## solid Hf(C6H10NO2)2(OtBu)2 (C6H10NO2 has SMILES CC([O-])=CC(=O)N(C)C), molecular solid in C2/c, primitive cell of 2 formula units, assumed to pack like the corresponding titanium compound
r²SCAN-D4//rev-vdW-DF2 results
remark: the same calculation in rev-vdW-DF2 missed its lab check on differences between like compounds
ΔH$_{sub}$(298 K): 137.1 kJ mol⁻¹

## solid Lu(C2H12B2N)3(thf) (C2H12B2N has SMILES [BH3-][N+]([BH3-])(C)C), molecular crystal, space group P21/c, 4 formula units per primitive cell
rev-vdW-DF2 results
remark: this method missed its lab check on differences between like compounds; this functional's sublimation energies depend on the pseudopotentials
ΔH$_{sub}$(298 K): 156.4 kJ mol⁻¹

## solid Cu(C5H2F7N2)2 (C5H2F7N2 has SMILES N=C(C(F)=C([NH-])C(F)(F)F)C(F)(F)F), molecular solid, space group: P$\bar{1}$, formula units per primitive cell: 4
r²SCAN+rVV10//rev-vdW-DF2 results
remark: the same calculation in rev-vdW-DF2 missed its lab check on differences between like compounds
ΔH$_{sub}$(298 K): 143.3 kJ mol⁻¹

## solid Ni(tmeda)(acac)2, molecular crystal, space group Pc, 2 formula units per primitive cell
r²SCAN-D4//rev-vdW-DF2 results
remark: the same calculation in rev-vdW-DF2 missed its lab check on differences between like compounds
ΔH$_{sub}$(298 K): 106.3 kJ mol⁻¹